Task: estimate the harmonic transition-state theory on optB88-vdW//rev-vdW-DF2 result for the decomposition of chemisorbed or physisorbed CH₃NHC to surface-bound CH₂NHC and H on Co/Si-terminated CoSi₂(110) (remark: the same calculation in rev-vdW-DF2 missed its lab check on barriers).
Answer: log10 of the forward rate constant in s⁻¹ (200 °C) 0.2, log10 of the forward rate constant in s⁻¹ (300 °C) 2.3, log10 of the forward rate constant in s⁻¹ (400 °C) 3.7 and log10 of the backward rate constant in s⁻¹ (300 °C, per site at unit coverages) 5.3

Q: What does harmonic transition-state theory on RPBE//rev-vdW-DF2 give for the reaction Al(CH3)3* → Al(CH3)2* + CH3* on Rh(211) precovered with 1.7 acac per nm² (1.78 nm² cell, acac: acetylacetonate) (remark: an adsorbed state may be short-lived; it may split as it lands; only an estimate, as no saddle converged; may be too fast, as any rise to the separated fragments isn't counted)?
A: The log10 of the forward rate constant in s⁻¹ (200 °C) is 10.6, the log10 of the forward rate constant in s⁻¹ (300 °C) is 11.1 and the log10 of the forward rate constant in s⁻¹ (400 °C) is 11.4.

Q: What does harmonic transition-state theory on optB88-vdW//rev-vdW-DF2 give for the reaction Al(CH3CH(CH2)CH3)2(Cp)* → Al(CH3CH(CH2)CH3)2* + (Cp)* on Al/Cu-terminated η2-CuAl(001) (axes b < c < a) (remark: the same calculation in rev-vdW-DF2 missed its lab check on barriers; an adsorbate's ring lies on the surface, and has nearly left its metal)?
A: The log10 of the forward rate constant in s⁻¹ (200 °C) is 10.6, the log10 of the forward rate constant in s⁻¹ (300 °C) is 11.3 and the log10 of the forward rate constant in s⁻¹ (400 °C) is 11.7.

Task: estimate the harmonic transition-state theory on r²SCAN+rVV10//rev-vdW-DF2 result for the reaction CH3CH2I* → CH2CH2I* + H* on Ru(0001) precovered with 9.8 O per nm² (1.02 nm² cell) (remark: the same calculation in rev-vdW-DF2 missed its lab check on clean surfaces' barriers; the barrier may be too high, as the path starts above the reactants' lowest state).
Answer: log10 of the forward rate constant in s⁻¹ (200 °C) 0.8, log10 of the forward rate constant in s⁻¹ (300 °C) 2.8, log10 of the forward rate constant in s⁻¹ (400 °C) 4.1 and log10 of the backward rate constant in s⁻¹ (300 °C, per site at unit coverages) 8.6

Q: What does harmonic transition-state theory on RPBE//rev-vdW-DF2 give for the reaction CHCHCHC* → CCHCHC* + H* on Si-terminated hexagonal MoSi2(10-11) (remark: the surface itself rearranges; a much lower path may exist)?
A: The log10 of the forward rate constant in s⁻¹ (200 °C) is 2.7, the log10 of the forward rate constant in s⁻¹ (300 °C) is 4.6, the log10 of the forward rate constant in s⁻¹ (400 °C) is 6.0 and the log10 of the backward rate constant in s⁻¹ (300 °C, per site at unit coverages) is 6.7.

Task: estimate the harmonic transition-state theory on rev-vdW-DF2 result for the surface reaction of adsorbed ZrBr₄ with adsorbed H, giving adsorbed ZrBr₃ and HBr, on the Al-terminated (110) face of D0₂₃-type ZrAl₃ (remark: this method missed its lab check on barriers; the path's real top is probably higher; only an estimate, as no saddle converged).
Answer: log10 of the forward rate constant in s⁻¹ (200 °C, per site at unit coverages) -9.6, log10 of the forward rate constant in s⁻¹ (300 °C, per site at unit coverages) -5.3, log10 of the forward rate constant in s⁻¹ (400 °C, per site at unit coverages) -2.3 and log10 of the backward rate constant in s⁻¹ (300 °C, per site at unit coverages) 12.5

Task: estimate the harmonic transition-state theory on r²SCAN+rVV10//rev-vdW-DF2 result for the reaction Ir(MeCp)(cod)* → Ir(cod)* + (MeCp)* on Ir(111) precovered with 5.0 O per nm² (1.61 nm² cell, cod: 1,5-cyclooctadiene) (remark: the same calculation in rev-vdW-DF2 missed its lab check on clean surfaces' barriers; the barrier may be too high, as the path starts above the reactants' lowest state; the saddle is mainly another motion than the bond's breaking; may be too fast, as any rise to the separated fragments isn't counted).
Answer: log10 of the forward rate constant in s⁻¹ (200 °C) 3.9, log10 of the forward rate constant in s⁻¹ (300 °C) 5.6 and log10 of the forward rate constant in s⁻¹ (400 °C) 6.8

Task: estimate the harmonic transition-state theory on r²SCAN+rVV10//rev-vdW-DF2 result for *H₂O + *Cl → *HCl + *OH on the mixed Si/Ti-terminated Ti₅Si₃(0001) surface (remark: the same calculation in rev-vdW-DF2 missed its lab check on barriers; run without spin, with rev-vdW-DF2's change with spin added; the program warned about an electronic state).
Answer: log10 of the forward rate constant in s⁻¹ (200 °C, per site at unit coverages) -0.5, log10 of the forward rate constant in s⁻¹ (300 °C, per site at unit coverages) 1.8, log10 of the forward rate constant in s⁻¹ (400 °C, per site at unit coverages) 3.5 and log10 of the backward rate constant in s⁻¹ (300 °C, per site at unit coverages) 9.1

Task: estimate the harmonic transition-state theory on RPBE//rev-vdW-DF2 result for the reaction Cu(P(CH3)3)(acac)* → Cu(CH3C(O)CHC(CH2)O)(P(CH3)3)* + H* on Al-terminated θ-CuAl2(001) precovered with 5.5 C2H5 per nm² (1.83 nm² cell, acac: acetylacetonate) (remark: the surface itself rearranges; an adsorbed state may be short-lived; it may split as it lands; the layer rearranges into a higher form than its reference, and a lower one may exist; may be too fast, as any rise to the separated fragments isn't counted; the reactant is unbound in this method, so this means little).
Answer: log10 of the forward rate constant in s⁻¹ (200 °C) -34.6, log10 of the forward rate constant in s⁻¹ (300 °C) -27.1 and log10 of the forward rate constant in s⁻¹ (400 °C) -21.7

Q: What does harmonic transition-state theory on r²SCAN+rVV10//rev-vdW-DF2 give for the reaction Mo(PhEt)* + O* → Mo* + cyclo[C(CH2CH3)(O)CHCHCHCHCH]* on Mo(321) (PhEt: ethylbenzene) (remark: the same calculation in rev-vdW-DF2 missed its lab check on barriers; an adsorbate's ring lies on the surface, and has nearly left its metal; the saddle is only one stage's, and another may be higher; the barrier may be too low, as DFT didn't follow the whole path; DFT didn't follow the whole path)?
A: The log10 of the forward rate constant in s⁻¹ (200 °C, per site at unit coverages) is -15.5, the log10 of the forward rate constant in s⁻¹ (300 °C, per site at unit coverages) is -10.5 and the log10 of the forward rate constant in s⁻¹ (400 °C, per site at unit coverages) is -7.1.

Q: What does harmonic transition-state theory on r²SCAN+rVV10//rev-vdW-DF2 give for the reaction of adsorbed H₂O with adsorbed I to form adsorbed HI and adsorbed OH on the Si-terminated (110) facet of Mo₅Si₃ (remark: the same calculation in rev-vdW-DF2 missed its lab check on barriers)?
A: The log10 of the forward rate constant in s⁻¹ (200 °C, per site at unit coverages) is 1.6, the log10 of the forward rate constant in s⁻¹ (300 °C, per site at unit coverages) is 3.5, the log10 of the forward rate constant in s⁻¹ (400 °C, per site at unit coverages) is 4.8 and the log10 of the backward rate constant in s⁻¹ (300 °C, per site at unit coverages) is 11.6.

Task: estimate the harmonic transition-state theory on RPBE//rev-vdW-DF2 result for the reaction Ni(cyclo[C(CHCH3)CHCHCHCH])(EtCp)* → Ni(EtCp)* + cyclo[C(CHCH3)CHCHCHCH]* on Al-terminated Ni2Al3(10-11).
Answer: log10 of the forward rate constant in s⁻¹ (200 °C) 9.2, log10 of the forward rate constant in s⁻¹ (300 °C) 9.8, log10 of the forward rate constant in s⁻¹ (400 °C) 10.3 and log10 of the backward rate constant in s⁻¹ (300 °C, per site at unit coverages) 0.4

Q: What does harmonic transition-state theory on rev-vdW-DF2 give for the reaction Hf(HCl)CpNCl* → HfCpNCl* + HCl* on Hf/N-terminated HfN(100) (remark: this method missed its lab check on barriers; an earlier saddle may be higher; a reactant or product has no intact minimum)?
A: The log10 of the forward rate constant in s⁻¹ (200 °C) is 10.0, the log10 of the forward rate constant in s⁻¹ (300 °C) is 10.7 and the log10 of the forward rate constant in s⁻¹ (400 °C) is 11.1.

Q: What does harmonic transition-state theory on r²SCAN+rVV10//rev-vdW-DF2 give for the surface reaction Al(iPr-amd)(CH₃)(a) → Al(CH₃)(a) + iPr-amd(a) on a slab of Al-terminated NiAl(100) (iPr-amd: N,N'-diisopropylacetamidinate) (remark: the same calculation in rev-vdW-DF2 missed its lab check on barriers; DFT didn't follow the whole path)?
A: The log10 of the forward rate constant in s⁻¹ (200 °C) is 1.7, the log10 of the forward rate constant in s⁻¹ (300 °C) is 3.7, the log10 of the forward rate constant in s⁻¹ (400 °C) is 5.0 and the log10 of the backward rate constant in s⁻¹ (300 °C, per site at unit coverages) is -2.1.

Q: What does harmonic transition-state theory on rev-vdW-DF2 give for the reaction Sc(N(CH3)2)3* → Sc(N(CH3)2)2* + N(CH3)2* on Al/Sc-terminated Al3Sc(111) precovered with 3.4 CH3CH(CH2)CH3 per nm² (cell cross-section 2.03 nm^2) (remark: this method missed its lab check on clean surfaces' barriers; the saddle has no imaginary mode on a rigid slab; may be too fast, as any rise to the separated fragments isn't counted)?
A: The log10 of the forward rate constant in s⁻¹ (200 °C) is -6.5, the log10 of the forward rate constant in s⁻¹ (300 °C) is -3.9, the log10 of the forward rate constant in s⁻¹ (400 °C) is -2.0 and the log10 of the reaction probability per collision from the gas (300 °C, if the layer doesn't block it) is -14.8.

Q: What does harmonic transition-state theory on r²SCAN+rVV10//rev-vdW-DF2 give for the decomposition of chemisorbed or physisorbed CHNH₂ to surface-bound CNH₂ and H on Al/Ru-terminated RuAl(110) (remark: the same calculation in rev-vdW-DF2 missed its lab check on barriers; the slab's lower magnetic state isn't used)?
A: The log10 of the forward rate constant in s⁻¹ (200 °C) is 10.0, the log10 of the forward rate constant in s⁻¹ (300 °C) is 10.6, the log10 of the forward rate constant in s⁻¹ (400 °C) is 11.0 and the log10 of the backward rate constant in s⁻¹ (300 °C, per site at unit coverages) is 1.1.

Task: estimate the harmonic transition-state theory on r²SCAN+rVV10//rev-vdW-DF2 result for the reaction Si(CH3)2(OCH(CH2N(CH3)2)(CH3))* → Si(CH3)(OCH(CH2N(CH3)2)(CH3))* + CH3* on Ni(111) (remark: the same calculation in rev-vdW-DF2 missed its lab check on barriers).
Answer: log10 of the forward rate constant in s⁻¹ (200 °C) 7.1, log10 of the forward rate constant in s⁻¹ (300 °C) 8.1, log10 of the forward rate constant in s⁻¹ (400 °C) 8.7 and log10 of the backward rate constant in s⁻¹ (300 °C, per site at unit coverages) 7.6

Task: estimate the harmonic transition-state theory on RPBE//rev-vdW-DF2 result for the reaction Ti(N(CH3)2)Cl* → Ti(N(CH3)2)* + Cl* on Si/Ti-terminated C54-TiSi2(131) (axes a < b < c) (remark: the saddle has no imaginary mode on a rigid slab).
Answer: log10 of the forward rate constant in s⁻¹ (200 °C) -1.8, log10 of the forward rate constant in s⁻¹ (300 °C) 0.7, log10 of the forward rate constant in s⁻¹ (400 °C) 2.5 and log10 of the backward rate constant in s⁻¹ (300 °C, per site at unit coverages) 9.5

Task: estimate the harmonic transition-state theory on RPBE//rev-vdW-DF2 result for AlCl3* → AlCl2* + Cl* on F-precovered, Al-terminated Al3Ta(110) (15.1 F/nm²) (1.4 nm² cell) (remark: the surface itself rearranges; the layer rearranges into a lower form than its reference; it may split as it lands; counts from the reactant's rearranged layer; the search may have missed a lower arrangement of the layer; may include a further rebuilding of the surface; may be too fast, as any rise to the separated fragments isn't counted).
Answer: log10 of the forward rate constant in s⁻¹ (200 °C) 9.2, log10 of the forward rate constant in s⁻¹ (300 °C) 9.8 and log10 of the forward rate constant in s⁻¹ (400 °C) 10.2

Q: What does harmonic transition-state theory on rev-vdW-DF2 give for the reaction AlCl3* → AlCl2* + Cl* on Al-terminated γ-TiAl(110) precovered with 17.5 Al per nm² (cell cross-section 1.37 nm^2) (remark: this method missed its lab check on clean surfaces' barriers; may be too fast, as any rise to the separated fragments isn't counted)?
A: The log10 of the forward rate constant in s⁻¹ (200 °C) is 10.4, the log10 of the forward rate constant in s⁻¹ (300 °C) is 10.8, the log10 of the forward rate constant in s⁻¹ (400 °C) is 11.1 and the log10 of the reaction probability per collision from the gas (300 °C) is 0.0.

Task: estimate the harmonic transition-state theory on r²SCAN+rVV10//rev-vdW-DF2 result for dissociation of adsorbed SiCl₄ into SiCl₃* and Cl* on the Ni/Si-terminated (111) surface of NiSi at a Cp precoverage of 1.9 nm⁻² (cell cross-section 1.54 nm^2) (remark: the same calculation in rev-vdW-DF2 missed its lab check on clean surfaces' barriers; the saddle is mainly another motion than the bond's breaking; may be too fast, as any rise to the separated fragments isn't counted).
Answer: log10 of the forward rate constant in s⁻¹ (200 °C) 7.4, log10 of the forward rate constant in s⁻¹ (300 °C) 8.2, log10 of the forward rate constant in s⁻¹ (400 °C) 8.9 and log10 of the reaction probability per collision from the gas (300 °C, if the layer doesn't block it) -3.5

Q: What does harmonic transition-state theory on rev-vdW-DF2 give for the reaction CH3CH(CH3)OH* → CH3CH(CH3)O* + H* on Co(0001) (remark: this method missed its lab check on barriers)?
A: The log10 of the forward rate constant in s⁻¹ (200 °C) is 6.9, the log10 of the forward rate constant in s⁻¹ (300 °C) is 8.0, the log10 of the forward rate constant in s⁻¹ (400 °C) is 8.7, the log10 of the backward rate constant in s⁻¹ (300 °C, per site at unit coverages) is 0.2 and the log10 of the reaction probability per collision from the gas (300 °C) is -2.8.

Q: What does harmonic transition-state theory on RPBE//rev-vdW-DF2 give for the reaction SiFCH3* → SiCH3* + F* on Si-terminated ZrSi2(021) (axes c < a < b) (remark: the barrier may be too low, as DFT didn't follow the whole path)?
A: The log10 of the forward rate constant in s⁻¹ (200 °C) is 6.3, the log10 of the forward rate constant in s⁻¹ (300 °C) is 7.4, the log10 of the forward rate constant in s⁻¹ (400 °C) is 8.2 and the log10 of the backward rate constant in s⁻¹ (300 °C, per site at unit coverages) is 5.4.

Task: estimate the harmonic transition-state theory on RPBE//rev-vdW-DF2 result for the reaction H2* + Cl* → HCl* + H* on Si-terminated tetragonal WSi2(112) precovered with 8.0 Cl per nm² (cell cross-section 1.24 nm^2) (remark: the surface itself rearranges; the layer rearranges into a lower form than its reference; the layer has a lower arrangement that the search missed; the barrier may be too high, as the path starts above the reactants' lowest state; may include a further rebuilding of the surface; DFT didn't follow the whole path).
Answer: log10 of the forward rate constant in s⁻¹ (200 °C, per site at unit coverages) -9.5, log10 of the forward rate constant in s⁻¹ (300 °C, per site at unit coverages) -6.3 and log10 of the forward rate constant in s⁻¹ (400 °C, per site at unit coverages) -4.1

Task: estimate the harmonic transition-state theory on r²SCAN+rVV10//rev-vdW-DF2 result for the reaction SiH3N(CH3)2* → SiH2N(CH3)2* + H* on Si-terminated NiSi2(111) precovered with 3.5 N(CH3)2 per nm² (1.15 nm² cell) (remark: the same calculation in rev-vdW-DF2 missed its lab check on clean surfaces' barriers; may be too fast, as any rise to the separated fragments isn't counted).
Answer: log10 of the forward rate constant in s⁻¹ (200 °C) 2.6, log10 of the forward rate constant in s⁻¹ (300 °C) 4.0, log10 of the forward rate constant in s⁻¹ (400 °C) 5.0 and log10 of the reaction probability per collision from the gas (300 °C, if the layer doesn't block it) -8.1

Task: estimate the harmonic transition-state theory on optB88-vdW//rev-vdW-DF2 result for the reaction Al(EtCp)(CH3)* → Al(CH3)* + (EtCp)* on Al/Co-terminated CoAl(110) (remark: the same calculation in rev-vdW-DF2 missed its lab check on barriers; an adsorbate's ring lies on the surface, and has nearly left its metal).
Answer: log10 of the forward rate constant in s⁻¹ (200 °C) 8.3, log10 of the forward rate constant in s⁻¹ (300 °C) 9.2 and log10 of the forward rate constant in s⁻¹ (400 °C) 9.8